NaCa3IrO6 [R-3c], gap: own, wavelength: 317, period: 100, width: 30, height: 150 | Meep, on r²SCAN with the gap of VASP's r²SCAN | extinction ratio of the wire grid at 317 nm: 1.9 dB | wire-grid transmission for the passed polarisation at 317 nm: 88 %